First-principles data

| Compound | Symmetry | Case | Method | Remark | Result |
|---|---|---|---|---|---|
| BaSrSb2O7 | Amm2 | - | DFT-PBEsol | doubtful: the cell and its end members may not have kept one structure | formation energy referenced to the Cmcm phases of Sr2Sb2O7 and Ba2Sb2O7 4.308 meV per atom |
| GeClBr | Pmn21 | Sb substituting for Ge, 1 in 8 | r2SCAN+rVV10 | - | unit cell dimension a 3.768 Å; unit-cell parameter b 6.704 Å; cell length c 7.065 Å; average distance from the dopant site to its 6 nearest neighbors 2.971 Å; relative variation of the volume per atom 2.280 % |